Relaxed structures from a DFT study of these cases, among others:
- an antiparallel bilayer of MgCl2 on HfS2 in AbC AcB stacking; sites lettered from the bottom, anions in capitals, strained to a common lattice
- an antiparallel bilayer of MgCl2 on HfS2 in AbC BaC stacking; sites lettered from the bottom, anions in capitals, strained to a common lattice
- an antiparallel bilayer of MgCl2 on HfS2 midway between AbC AcB and AbC BaC stacking; sites lettered from the bottom, anions in capitals, strained to a common lattice
- an antiparallel bilayer of MgCl2 on HfS2 in AbC CbA stacking; sites lettered from the bottom, anions in capitals, strained to a common lattice
- an antiparallel bilayer of MgCl2 on HfS2 sliding from AbC AcB to AbC BaC stacking; sites lettered from the bottom, anions in capitals, strained to a common lattice
- an antiparallel bilayer of MgCl2 on HfS2 with its upper layer shifted 1/6 of the cell's long diagonal from AbC CbA stacking; sites lettered from the bottom, anions in capitals, strained to a common lattice
- an antiparallel bilayer of MgCl2 on HfS2 with its upper layer shifted 5/12 of the cell's long diagonal from AbC CbA stacking; sites lettered from the bottom, anions in capitals, strained to a common lattice
- an antiparallel bilayer of MgCl2 on HfS2 with its upper layer shifted 7/12 of the cell's long diagonal from AbC CbA stacking; sites lettered from the bottom, anions in capitals, strained to a common lattice

They can include metastable forms, forms that only their symmetry keeps from distorting, and reference structures, such as a clean host or a free molecule. Many lattices were held, and may come from another functional.

A free-standing sheet (2 Cl and 1 Mg atoms), relaxed in r2SCAN+rVV10:
3
Lattice="3.1369 -1.8111 0 3.1369 1.8111 0 0 0 17" pbc="T T F"
Cl 0 0 7.134
Mg 2.091 0 8.5
Cl 4.182 0 9.866

A free-standing sheet (2 Cl, 1 Hf, 1 Mg and 2 S atoms), relaxed in r2SCAN+rVV10:
6
Lattice="3.1369 -1.8111 0 3.1369 1.8111 0 0 0 23" pbc="T T F"
S 0 0 6.861
Hf 2.091 0 8.302
S 4.182 0 9.741
Cl 4.182 0 13.407
Mg 2.091 0 14.773
Cl 0 0 16.139

A free-standing sheet (2 Cl, 1 Hf, 1 Mg and 2 S atoms), relaxed in r2SCAN+rVV10 with the layers' lateral shift held:
6
Lattice="3.1369 -1.8111 0 3.1369 1.8111 0 0 0 23" pbc="T T F"
S 0.001 0 6.976
Hf 2.093 0 8.417
S 4.18 0 9.857
Cl 5.235 0 13.293
Mg 3.135 0 14.658
Cl 1.041 0 16.024

A free-standing sheet (2 Cl, 1 Hf, 1 Mg and 2 S atoms), relaxed in r2SCAN+rVV10:
6
Lattice="3.1369 -1.8111 0 3.1369 1.8111 0 0 0 23" pbc="T T F"
S 0 0 7.142
Hf 2.091 0 8.582
S 4.182 0 10.022
Cl 0 0 13.128
Mg 4.182 0 14.492
Cl 2.091 0 15.858

A free-standing sheet (2 Cl, 1 Hf, 1 Mg and 2 S atoms), relaxed in r2SCAN+rVV10 with the layers' lateral shift held:
6
Lattice="3.1369 -1.8111 0 3.1369 1.8111 0 0 0 23" pbc="T T F"
S 6.273 0 7.112
Hf 2.091 0 8.552
S 4.184 0 9.992
Cl 0.52 0 13.158
Mg 4.706 0 14.522
Cl 2.616 0 15.888

A free-standing sheet (2 Cl, 1 Hf, 1 Mg and 2 S atoms), relaxed in r2SCAN+rVV10 with the layers' lateral shift held:
6
Lattice="3.1369 -1.8111 0 3.1369 1.8111 0 0 0 23" pbc="T T F"
S 0 0 7.085
Hf 2.091 0 8.526
S 4.183 0 9.966
Cl 1.046 0 13.184
Mg 5.228 0 14.548
Cl 3.137 0 15.914

A free-standing sheet (2 Cl, 1 Hf, 1 Mg and 2 S atoms), relaxed in r2SCAN+rVV10 with the layers' lateral shift held:
6
Lattice="3.1369 -1.8111 0 3.1369 1.8111 0 0 0 23" pbc="T T F"
S 0 0 7.097
Hf 2.092 0 8.537
S 4.182 0 9.977
Cl 1.571 0 13.173
Mg 5.75 0 14.537
Cl 3.658 0 15.903

A free-standing sheet (2 Cl, 1 Hf, 1 Mg and 2 S atoms), relaxed in r2SCAN+rVV10:
6
Lattice="3.1369 -1.8111 0 3.1369 1.8111 0 0 0 23" pbc="T T F"
S 0 0 7.115
Hf 2.091 0 8.556
S 4.182 0 9.996
Cl 2.091 0 13.154
Mg 0 0 14.518
Cl 4.182 0 15.884

A free-standing sheet (2 Cl, 1 Hf, 1 Mg and 2 S atoms), relaxed in r2SCAN+rVV10 with the layers' lateral shift held:
6
Lattice="3.1369 -1.8111 0 3.1369 1.8111 0 0 0 23" pbc="T T F"
S -0.001 0 6.971
Hf 2.09 0 8.412
S 4.185 0 9.852
Cl 3.13 0 13.297
Mg 1.047 0 14.663
Cl 5.233 0 16.029

A free-standing sheet (1 Hf and 2 S atoms), relaxed in rev-vdW-DF2:
3
Lattice="3.1372 -1.8112 0 3.1372 1.8112 0 0 0 17" pbc="T T F"
S 0 0 7.048
Hf 2.091 0 8.5
S 4.183 0 9.952

A free-standing sheet (2 Cl and 1 Mg atoms), relaxed in rev-vdW-DF2:
3
Lattice="3.1372 -1.8112 0 3.1372 1.8112 0 0 0 17" pbc="T T F"
Cl 0 0 7.12
Mg 2.091 0 8.5
Cl 4.183 0 9.88

A free-standing sheet (2 Cl, 1 Hf, 1 Mg and 2 S atoms), relaxed in rev-vdW-DF2:
6
Lattice="3.1372 -1.8112 0 3.1372 1.8112 0 0 0 23" pbc="T T F"
S 0 0 6.874
Hf 2.091 0 8.326
S 4.183 0 9.777
Cl 4.183 0 13.366
Mg 2.091 0 14.746
Cl 0 0 16.126

A free-standing sheet (2 Cl, 1 Hf, 1 Mg and 2 S atoms), relaxed in rev-vdW-DF2 with the layers' lateral shift held:
6
Lattice="3.1372 -1.8112 0 3.1372 1.8112 0 0 0 23" pbc="T T F"
S 0.001 0 6.981
Hf 2.093 0 8.433
S 4.18 0 9.884
Cl 5.236 0 13.26
Mg 3.135 0 14.639
Cl 1.041 0 16.019

A free-standing sheet (2 Cl, 1 Hf, 1 Mg and 2 S atoms), relaxed in rev-vdW-DF2:
6
Lattice="3.1372 -1.8112 0 3.1372 1.8112 0 0 0 23" pbc="T T F"
S 0 0 7.138
Hf 2.091 0 8.59
S 4.183 0 10.041
Cl 0 0 13.103
Mg 4.183 0 14.482
Cl 2.091 0 15.862

A free-standing sheet (2 Cl, 1 Hf, 1 Mg and 2 S atoms), relaxed in rev-vdW-DF2 with the layers' lateral shift held:
6
Lattice="3.1372 -1.8112 0 3.1372 1.8112 0 0 0 23" pbc="T T F"
S 6.274 0 7.107
Hf 2.091 0 8.559
S 4.184 0 10.011
Cl 0.52 0 13.134
Mg 4.706 0 14.512
Cl 2.616 0 15.892

A free-standing sheet (2 Cl, 1 Hf, 1 Mg and 2 S atoms), relaxed in rev-vdW-DF2 with the layers' lateral shift held:
6
Lattice="3.1372 -1.8112 0 3.1372 1.8112 0 0 0 23" pbc="T T F"
S 0 0 7.08
Hf 2.092 0 8.532
S 4.183 0 9.984
Cl 1.046 0 13.161
Mg 5.229 0 14.54
Cl 3.137 0 15.919

A free-standing sheet (2 Cl, 1 Hf, 1 Mg and 2 S atoms), relaxed in rev-vdW-DF2 with the layers' lateral shift held:
6
Lattice="3.1372 -1.8112 0 3.1372 1.8112 0 0 0 23" pbc="T T F"
S 0 0 7.091
Hf 2.092 0 8.542
S 4.182 0 9.994
Cl 1.571 0 13.15
Mg 5.751 0 14.529
Cl 3.658 0 15.909

A free-standing sheet (2 Cl, 1 Hf, 1 Mg and 2 S atoms), relaxed in rev-vdW-DF2:
6
Lattice="3.1372 -1.8112 0 3.1372 1.8112 0 0 0 23" pbc="T T F"
S 0 0 7.11
Hf 2.091 0 8.562
S 4.183 0 10.014
Cl 2.091 0 13.131
Mg 0 0 14.51
Cl 4.183 0 15.889

A free-standing sheet (2 Cl, 1 Hf, 1 Mg and 2 S atoms), relaxed in rev-vdW-DF2 with the layers' lateral shift held:
6
Lattice="3.1372 -1.8112 0 3.1372 1.8112 0 0 0 23" pbc="T T F"
S 0 0 6.976
Hf 2.09 0 8.428
S 4.185 0 9.879
Cl 3.13 0 13.265
Mg 1.048 0 14.644
Cl 5.234 0 16.024

A free-standing sheet (2 Cl and 1 Mg atoms), relaxed in optB86b-vdW:
3
Lattice="3.1326 -1.8086 0 3.1326 1.8086 0 0 0 17" pbc="T T F"
Cl 0 0 7.118
Mg 2.088 0 8.5
Cl 4.177 0 9.882

A free-standing sheet (2 Cl, 1 Hf, 1 Mg and 2 S atoms), relaxed in optB86b-vdW:
6
Lattice="3.1326 -1.8086 0 3.1326 1.8086 0 0 0 23" pbc="T T F"
S 0 0 6.873
Hf 2.088 0 8.327
S 4.177 0 9.78
Cl 4.177 0 13.364
Mg 2.088 0 14.746
Cl 0 0 16.128

A free-standing sheet (2 Cl, 1 Hf, 1 Mg and 2 S atoms), relaxed in optB86b-vdW with the layers' lateral shift held:
6
Lattice="3.1326 -1.8086 0 3.1326 1.8086 0 0 0 23" pbc="T T F"
S 0.001 0 6.978
Hf 2.09 0 8.433
S 4.174 0 9.886
Cl 5.228 0 13.258
Mg 3.131 0 14.64
Cl 1.039 0 16.021

A free-standing sheet (2 Cl, 1 Hf, 1 Mg and 2 S atoms), relaxed in optB86b-vdW:
6
Lattice="3.1326 -1.8086 0 3.1326 1.8086 0 0 0 23" pbc="T T F"
S 0 0 7.132
Hf 2.088 0 8.586
S 4.177 0 10.04
Cl 0 0 13.105
Mg 4.177 0 14.486
Cl 2.088 0 15.868

A free-standing sheet (2 Cl, 1 Hf, 1 Mg and 2 S atoms), relaxed in optB86b-vdW with the layers' lateral shift held:
6
Lattice="3.1326 -1.8086 0 3.1326 1.8086 0 0 0 23" pbc="T T F"
S 6.265 0 7.102
Hf 2.088 0 8.556
S 4.178 0 10.01
Cl 0.52 0 13.135
Mg 4.7 0 14.516
Cl 2.612 0 15.897

A free-standing sheet (2 Cl, 1 Hf, 1 Mg and 2 S atoms), relaxed in optB86b-vdW with the layers' lateral shift held:
6
Lattice="3.1326 -1.8086 0 3.1326 1.8086 0 0 0 23" pbc="T T F"
S 0 0 7.076
Hf 2.089 0 8.53
S 4.177 0 9.984
Cl 1.044 0 13.161
Mg 5.221 0 14.542
Cl 3.133 0 15.924

A free-standing sheet (2 Cl, 1 Hf, 1 Mg and 2 S atoms), relaxed in optB86b-vdW with the layers' lateral shift held:
6
Lattice="3.1326 -1.8086 0 3.1326 1.8086 0 0 0 23" pbc="T T F"
S 0 0 7.086
Hf 2.089 0 8.54
S 4.176 0 9.994
Cl 1.569 0 13.15
Mg 5.742 0 14.532
Cl 3.653 0 15.913

A free-standing sheet (2 Cl, 1 Hf, 1 Mg and 2 S atoms), relaxed in optB86b-vdW:
6
Lattice="3.1326 -1.8086 0 3.1326 1.8086 0 0 0 23" pbc="T T F"
S 0 0 7.106
Hf 2.088 0 8.559
S 4.177 0 10.014
Cl 2.088 0 13.131
Mg 0 0 14.512
Cl 4.177 0 15.894

A free-standing sheet (2 Cl, 1 Hf, 1 Mg and 2 S atoms), relaxed in optB86b-vdW with the layers' lateral shift held:
6
Lattice="3.1326 -1.8086 0 3.1326 1.8086 0 0 0 23" pbc="T T F"
S 6.265 0 6.973
Hf 2.086 0 8.427
S 4.179 0 9.881
Cl 3.125 0 13.263
Mg 1.046 0 14.645
Cl 5.226 0 16.027

A free-standing sheet (2 Cl and 1 Mg atoms), relaxed in LDA:
3
Lattice="3.0857 -1.7815 0 3.0857 1.7815 0 0 0 17" pbc="T T F"
Cl 0 0 7.136
Mg 2.057 0 8.5
Cl 4.114 0 9.864

A free-standing sheet (2 Cl, 1 Hf, 1 Mg and 2 S atoms), relaxed in LDA:
6
Lattice="3.0857 -1.7815 0 3.0857 1.7815 0 0 0 23" pbc="T T F"
S 0 0 6.934
Hf 2.057 0 8.378
S 4.114 0 9.822
Cl 4.114 0 13.336
Mg 2.057 0 14.701
Cl 0 0 16.065

A free-standing sheet (2 Cl, 1 Hf, 1 Mg and 2 S atoms), relaxed in LDA with the layers' lateral shift held:
6
Lattice="3.0857 -1.7815 0 3.0857 1.7815 0 0 0 23" pbc="T T F"
S 0 0 7.047
Hf 2.058 0 8.491
S 4.113 0 9.935
Cl 5.147 0 13.224
Mg 3.085 0 14.588
Cl 1.026 0 15.953

A free-standing sheet (2 Cl, 1 Hf, 1 Mg and 2 S atoms), relaxed in LDA:
6
Lattice="3.0857 -1.7815 0 3.0857 1.7815 0 0 0 23" pbc="T T F"
S 0 0 7.226
Hf 2.057 0 8.67
S 4.114 0 10.115
Cl 0 0 13.045
Mg 4.114 0 14.409
Cl 2.057 0 15.773

A free-standing sheet (2 Cl, 1 Hf, 1 Mg and 2 S atoms), relaxed in LDA with the layers' lateral shift held:
6
Lattice="3.0857 -1.7815 0 3.0857 1.7815 0 0 0 23" pbc="T T F"
S -0.001 0 7.191
Hf 2.057 0 8.634
S 4.115 0 10.079
Cl 0.512 0 13.08
Mg 4.629 0 14.445
Cl 2.573 0 15.809

A free-standing sheet (2 Cl, 1 Hf, 1 Mg and 2 S atoms), relaxed in LDA with the layers' lateral shift held:
6
Lattice="3.0857 -1.7815 0 3.0857 1.7815 0 0 0 23" pbc="T T F"
S 0 0 7.157
Hf 2.057 0 8.601
S 4.114 0 10.046
Cl 1.028 0 13.114
Mg 5.143 0 14.478
Cl 3.086 0 15.842

A free-standing sheet (2 Cl, 1 Hf, 1 Mg and 2 S atoms), relaxed in LDA with the layers' lateral shift held:
6
Lattice="3.0857 -1.7815 0 3.0857 1.7815 0 0 0 23" pbc="T T F"
S 0 0 7.166
Hf 2.058 0 8.609
S 4.114 0 10.054
Cl 1.544 0 13.105
Mg 5.657 0 14.47
Cl 3.599 0 15.834

A free-standing sheet (2 Cl, 1 Hf, 1 Mg and 2 S atoms), relaxed in LDA:
6
Lattice="3.0857 -1.7815 0 3.0857 1.7815 0 0 0 23" pbc="T T F"
S 0 0 7.187
Hf 2.057 0 8.63
S 4.114 0 10.076
Cl 2.057 0 13.084
Mg 0 0 14.449
Cl 4.114 0 15.813

A free-standing sheet (2 Cl, 1 Hf, 1 Mg and 2 S atoms), relaxed in LDA with the layers' lateral shift held:
6
Lattice="3.0857 -1.7815 0 3.0857 1.7815 0 0 0 23" pbc="T T F"
S 0 0 7.04
Hf 2.056 0 8.483
S 4.116 0 9.927
Cl 3.082 0 13.231
Mg 1.03 0 14.596
Cl 5.145 0 15.96

A free-standing sheet (2 Cl, 1 Hf, 1 Mg and 2 S atoms), relaxed in r2SCAN+rVV10 with the layers' lateral shift held:
6
Lattice="3.1369 -1.8111 0 3.1369 1.8111 0 0 0 23" pbc="T T F"
S 3.137 1.81 7.039
Hf 2.091 -0.001 8.48
S 4.183 0.003 9.92
Cl 1.046 0.447 13.23
Mg 5.228 0.454 14.595
Cl 3.137 0.457 15.961
